Simulation summary

HSE gives a neutral vacancy on the Si sublattice (site 3 of 5) in Ge5Si7 (P2, #3) (48-atom cell) a calculated electronic gap between occupied and empty levels of 0.000 eV.
DFT-LDA predicts that a Pb3Sn2Se2Te3(100) slab (C2/m, #12) (12.8 Å film) has an IP of 4.5 eV.
r²SCAN gives W on the Hf site in HfTi5N5 (C2/m, #12) (1 in 4) (remark: doubtful) a ΔE_sub of 3.5 eV.
r²SCAN predicts that the (100) surface of GaAl2As3 (Pmn21) (10.0 Å film) has an IP of 5.5 eV.
vdW-DF2 gives Cu on the Ni site in ScMnNi4 (F-43m, #216) (1 in 16) a density of states N(E) averaged over approximately EF ± 0.4 eV of 0.875 states/eV per atom, a spin polarization near the Fermi level of -31.48 %, a total spin moment per cell of 19.98 μ_B and a maximum local spin moment of 3.621 μ_B.
r²SCAN gives an Ir2PdGa3(101) slab (P4/mmm, #123) (11.2 Å film) a workfunction of 4.3 eV.
GGA-PBEsol gives W substituting for Ti in Ti3Cu (Pm-3m) (1 in 24) a ΔE_sub of 0.1 eV.
HSE predicts that CaMgCu4Si2Se6Te2 (Cm, #8) has a density ρ of 4.745 g/cc, a mean nearest-neighbour (NN) spacing of 2.406 Å, a lattice constant a of 10.83 Å, a unit-cell edge length b of 8.528 Å, a lattice parameter c of 8.377 Å and a β angle of the conventional unit cell of 92.72 deg.